Computed values

DFT-r2SCAN predicts that MgAl(HPO4)(PO4)·2H2O in P21 has an average self-force constant of Mg of 171 N/m, an average self-force constant of Al of 465 N/m, an average self-force constant of H of 264 N/m, an average self-force constant of P of 1066 N/m and an average self-force constant of O of 436 N/m.
DFT-r2SCAN predicts that ZrCoCuS4 in Imma (remark: has imaginary modes; without LO-TO splitting) has a top zone-centre optical mode of 405 cm^-1.
r2SCAN+rVV10 predicts that defect chalcopyrite CdAl2Te4 in I-4 has an average phonon frequency of the Cd atoms of 95 cm^-1, an average phonon frequency of the Al atoms of 280 cm^-1 and an average phonon frequency of the Te atoms of 103 cm^-1.
DFT-r2SCAN predicts that CaLaMgAl2Si3O12(OH) in P21/m has a constant-volume specific heat capacity at 298 K of 0.640 J g⁻¹ K⁻¹.